{"formula": "the reaction CH3CH2I* → CH2CH2I* + H* on Ir(111) precovered with 2.5 Me-amd per nm²", "case": "1.61 nm² cell, Me-amd: N,N'-dimethylacetamidinate", "xc": "harmonic transition-state theory on rev-vdW-DF2", "remark": "this method missed its lab check on clean surfaces' barriers", "log10(k_1/s⁻¹), forward step, T = 200 °C": 5.0, "log10(k_1/s⁻¹), forward step, T = 300 °C": 6.3, "log10(k_1/s⁻¹), forward step, T = 400 °C": 7.2, "300 °C reverse rate constant per site at unit coverages, log10(k/s⁻¹)": 5.0, "log10 of the reactive sticking probability at 300 °C, assuming no blocking by the layer": -3.7}
{"formula": "the reaction MoOCl3* → MoOCl2* + Cl* on Mo(110) precovered with 8.0 Cl per nm²", "case": "1.12 nm² cell", "xc": "harmonic transition-state theory on rev-vdW-DF2", "remark": "this method missed its lab check on clean surfaces' barriers; the layer rearranges into a higher form than its reference, and a lower one may exist; the barrier may be too high, as the path starts above the reactants' lowest state; may be too fast, as any rise to the separated fragments isn't counted", "log10(k_1/s⁻¹), forward step, T = 200 °C": 3.5, "log10(k_1/s⁻¹), forward step, T = 300 °C": 5.2, "log10(k_1/s⁻¹), forward step, T = 400 °C": 6.4}
{"formula": "the reaction Ni(tmeda)Cl* + AlH(CH3)2Cl* → NiH(tmeda)Cl* + Al(CH3)2Cl* on Al-terminated NiAl(100)", "case": "tmeda: tetramethylethylenediamine", "xc": "harmonic transition-state theory on r²SCAN+rVV10//rev-vdW-DF2", "remark": "the same calculation in rev-vdW-DF2 missed its lab check on barriers; a bond is so stretched that an adsorbate may be little more than its pieces; the barrier may be far too high, as the path may not begin at the reactant's lowest pose; no saddle, as the path falls straight to the products", "log10 of the forward rate constant in s⁻¹ at 200 °C, per site at unit coverages": 9.3, "log10 of the forward rate constant in s⁻¹ at 300 °C, per site at unit coverages": 9.7, "log10 of the forward rate constant in s⁻¹ at 400 °C, per site at unit coverages": 10.0}
{"formula": "(CH3)2NNH2(ads) → CH3N(CH2)NH2(ads) + H(ads) on Ru(0001) at a NH precoverage of 9.8 nm⁻²", "case": "slab cell with a surface area of 1.02 nm²", "xc": "harmonic transition-state theory on rev-vdW-DF2", "remark": "this method missed its lab check on clean surfaces' barriers; the layer rearranges into a higher form than its reference, and a lower one may exist; may be too fast, as any rise to the separated fragments isn't counted", "log10(k_1/s⁻¹), forward step, T = 200 °C": 1.8, "log10(k_1/s⁻¹), forward step, T = 300 °C": 3.4, "log10(k_1/s⁻¹), forward step, T = 400 °C": 4.6, "log10 of the reactive sticking probability at 300 °C, assuming no blocking by the layer": -7.7}
{"formula": "surface step MeCp* + O* → cyclo[C(CH2)CHCHCHCH]* + OH* on Rh(100)", "xc": "harmonic transition-state theory on r²SCAN+rVV10//rev-vdW-DF2", "remark": "the same calculation in rev-vdW-DF2 missed its lab check on barriers", "log10 of the forward rate constant in s⁻¹ at 200 °C, per site at unit coverages": 4.7, "log10 of the forward rate constant in s⁻¹ at 300 °C, per site at unit coverages": 5.9, "log10 of the forward rate constant in s⁻¹ at 400 °C, per site at unit coverages": 6.8, "300 °C reverse rate constant per site at unit coverages, log10(k/s⁻¹)": 3.4}
{"formula": "carbon-depositing step CCHCHCHC* → CHCHCHC* + C* on the (111) face of platinum", "xc": "harmonic transition-state theory on rev-vdW-DF2", "remark": "this method missed its lab check on barriers; the barrier may be too low, as DFT didn't follow the whole path", "log10(k_1/s⁻¹), forward step, T = 200 °C": -4.7, "log10(k_1/s⁻¹), forward step, T = 300 °C": -1.7, "log10(k_1/s⁻¹), forward step, T = 400 °C": 0.4, "300 °C reverse rate constant per site at unit coverages, log10(k/s⁻¹)": 4.1}
{"formula": "CC(O)CHC(CF)O(ads) → CC(O)CHC(C)O(ads) + F(ads) on Al/Cu-terminated η2-CuAl(001) in the b < c < a axis setting", "xc": "harmonic transition-state theory on r²SCAN+rVV10//rev-vdW-DF2", "remark": "the same calculation in rev-vdW-DF2 missed its lab check on barriers; the surface itself rearranges", "log10(k_1/s⁻¹), forward step, T = 200 °C": 10.7, "log10(k_1/s⁻¹), forward step, T = 300 °C": 11.2, "log10(k_1/s⁻¹), forward step, T = 400 °C": 11.5, "300 °C reverse rate constant per site at unit coverages, log10(k/s⁻¹)": -7.4}
{"formula": "reaction Ni(dmap)2* → Ni(CH3N(CH3)CH2C(CH3)O)(dmap)* + H* on Ni/Si-terminated NiSi(111) precovered with 2.6 Si per nm²", "case": "1.54 nm² cell, dmap: 1-dimethylamino-2-propoxide", "xc": "harmonic transition-state theory on optB88-vdW//rev-vdW-DF2", "remark": "the same calculation in rev-vdW-DF2 missed its lab check on clean surfaces' barriers; the barrier may be too high, as the path starts above the reactants' lowest state; may be too fast, as any rise to the separated fragments isn't counted", "log10(k_1/s⁻¹), forward step, T = 200 °C": 3.4, "log10(k_1/s⁻¹), forward step, T = 300 °C": 5.1, "log10(k_1/s⁻¹), forward step, T = 400 °C": 6.3, "log10 of the reaction probability per gas-surface collision at 300 °C": 0.0}
{"formula": "CH2OH(ads) → CHOH(ads) + H(ads) on RuAl(110) with mixed Al/Ru termination", "xc": "harmonic transition-state theory on optB88-vdW//rev-vdW-DF2", "remark": "the same calculation in rev-vdW-DF2 missed its lab check on barriers", "log10(k_1/s⁻¹), forward step, T = 200 °C": 12.7, "log10(k_1/s⁻¹), forward step, T = 300 °C": 12.8, "log10(k_1/s⁻¹), forward step, T = 400 °C": 12.8, "300 °C reverse rate constant per site at unit coverages, log10(k/s⁻¹)": 6.9}
{"formula": "reaction Ti(N(CH3)2)3(Cp)* → Ti(N(CH3)2)2(Cp)* + N(CH3)2* on Si-terminated C54-TiSi2(111) precovered with 17.6 Ti per nm²", "case": "slab cell with a surface area of 1.82 nm²", "xc": "harmonic transition-state theory on rev-vdW-DF2", "remark": "this method missed its lab check on clean surfaces' barriers; the program warned about an electronic state; an adsorbed state may be short-lived; the surface itself rearranges; may be too fast, as any rise to the separated fragments isn't counted", "log10(k_1/s⁻¹), forward step, T = 200 °C": 6.7, "log10(k_1/s⁻¹), forward step, T = 300 °C": 7.7, "log10(k_1/s⁻¹), forward step, T = 400 °C": 8.4}
{"formula": "Al(C2H5)3F* → Al(C2H5)3* + F* over the clean Al-terminated D023-ZrAl3(110) surface", "xc": "harmonic transition-state theory on optB88-vdW//rev-vdW-DF2", "remark": "the same calculation in rev-vdW-DF2 missed its lab check on barriers; further bonds break past the saddle", "log10(k_1/s⁻¹), forward step, T = 200 °C": 4.2, "log10(k_1/s⁻¹), forward step, T = 300 °C": 5.8, "log10(k_1/s⁻¹), forward step, T = 400 °C": 7.0, "300 °C reverse rate constant per site at unit coverages, log10(k/s⁻¹)": 8.1}
{"formula": "the reaction SiHCH3* → SiCH3* + H* on Si-terminated HfSi(210) (axes b < c < a)", "xc": "harmonic transition-state theory on RPBE//rev-vdW-DF2", "log10(k_1/s⁻¹), forward step, T = 200 °C": 7.3, "log10(k_1/s⁻¹), forward step, T = 300 °C": 8.5, "log10(k_1/s⁻¹), forward step, T = 400 °C": 9.4, "300 °C reverse rate constant per site at unit coverages, log10(k/s⁻¹)": 13.1}
{"formula": "the reaction Hf(N(CH3)2)3(NH2)(Cp)* → Hf(N(CH3)2)3Cp(NH)* + H* on Hf/N-terminated HfN(100)", "xc": "harmonic transition-state theory on optB88-vdW//rev-vdW-DF2", "remark": "the same calculation in rev-vdW-DF2 missed its lab check on barriers; only an estimate, as no saddle converged", "log10(k_1/s⁻¹), forward step, T = 200 °C": 2.1, "log10(k_1/s⁻¹), forward step, T = 300 °C": 3.9, "log10(k_1/s⁻¹), forward step, T = 400 °C": 5.2, "300 °C reverse rate constant per site at unit coverages, log10(k/s⁻¹)": -5.9}